compound	space group	case	method	remark	result
monoclinic zirconium oxide	P2₁/c	substitutional Ta impurity at the Zr site next to a substitutional La impurity at the Zr site (Ta_Zr–La_Zr), charge 0, atom: O with 1 Ta at 1.94 Å, 1 Zr at 2.12 Å and 1 La at 2.45 Å, 1.9 Å from the defect	DFT-r2SCAN	-	ground-state q_Bader(O) -1.24 e; O Bader charge variation ΔQ with respect to the perfect lattice 0.06 e
(101) face of alpha-cristobalite SiO₂ carrying 4.9 hydroxyls per square nanometre as single silanols	-	O atom (in HORu; bonded to H and Ru; accepting an H bond from O) of the adsorbed product of the step O-Ru(C5H5)* + H2O + H2O → O-Ru(OH)* + CpH + H2O (earlier: RuCp2 binds at O-H and loses Cp as CpH), coverage 0.61 per nm²	r²SCAN on r²SCAN+rVV10 geometries	the product may have lower forms	ground-state partial charge on O from Bader analysis -1.20 e; final-state partial charge on O from Bader analysis, including the charge of the core hole -0.77 e; on-site spin magnetic moment μs of O (ground state, no core hole) 0.14 μB; O atomic spin moment (core-hole state) 0.03 μB; number of electrons gained by the adsorbate on core-hole formation from Bader analysis, which overestimates the charge transfer 0.28
amorphous HfO₂ with 6.7 OH groups/nm²	-	surface O atom (bonded to H and Hf, and to Ti of the adsorbate; 0.3 Å below the adsorbate-free surface's top heavy atom) beside intact adsorbed Ti(OMe)4, coverage 0.84 per nm²	r²SCAN on r²SCAN+rVV10 geometries	one small patch, and a learned potential made the glass; a bond of the surface opens	ground-state partial charge on O from Bader analysis -1.28 e; final-state partial charge on O from Bader analysis, including the charge of the core hole -0.80 e
β-gallia	C2/m	substitutional In impurity at the Ga site next to a substitutional Be impurity at the Ga site (In_Ga–Be_Ga), charge -1, on the Ga site with 4 O at 1.84 to 1.87 Å and the Ga site with 6 O at 1.94 to 2.07 Å	DFT-r2SCAN	-	net Bader charge of one oxygen atom located 3.0 Å from the centre of the defect -1.39 e; net Bader charge of one oxygen atom located 3.1 Å from the centre of the defect -1.31 e; net Bader charge of one oxygen atom located 3.2 Å from the centre of the defect -1.31 e; net Bader charge of one oxygen atom located 3.8 Å from the centre of the defect -1.31 e; net Bader charge of one gallium atom located 3.9 Å from the centre of the defect 1.91 e; net Bader charge of one gallium atom located 4.1 Å from the centre of the defect 1.99 e
wurtzite zinc(II) oxide	P6₃mc	substitutional Mg impurity at the Zn site next to a substitutional Ag impurity at the Zn site (Mg_Zn–Ag_Zn), charge -1	DFT-r2SCAN	-	net Bader charge of one oxygen atom located 3.8 Å from the centre of the defect -1.25 e; net Bader charge of one zinc atom located 4.0 Å from the centre of the defect 1.27 e; net Bader charge of one zinc atom located 4.1 Å from the centre of the defect 1.26 e; mean Bader charge per atom for 2 Zn atoms lying 4.6 Å from the defect center 1.26 e; net Bader charge of one oxygen atom located 4.6 Å from the centre of the defect -1.28 e; mean Bader charge per atom for 2 Zn atoms lying 4.7 Å from the defect center 1.27 e
α-aluminium oxide	R3̄c	substitutional La impurity at the Al site next to a substitutional Ca impurity at the Al site (La_Al–Ca_Al), charge -1, atom: O with 2 Al at 1.78 to 1.89 Å, 1 La at 2.12 Å and 1 Ca at 2.24 Å, 2.1 Å from the defect	DFT-r2SCAN	-	ground-state q_Bader(O) -1.52 e; O Bader charge variation ΔQ with respect to the perfect lattice 0.15 e
Si(100)-(2×1), with one NH2 and one H on each dimer, and every NH2 on the same side of the row	-	O atom (in C5H2F6O2; bonded to H and C; accepting an H bond from N, donating an H bond to O) of reacted hexafluoroacetylacetone (enol) (inserted into a surface Si-Si bond), coverage 0.85 per nm²	r²SCAN on r²SCAN+rVV10 geometries	other products may be lower	ground-state partial charge on O from Bader analysis -1.22 e; final-state partial charge on O from Bader analysis, including the charge of the core hole -0.74 e; number of electrons gained by the adsorbate on core-hole formation from Bader analysis, which overestimates the charge transfer 0.19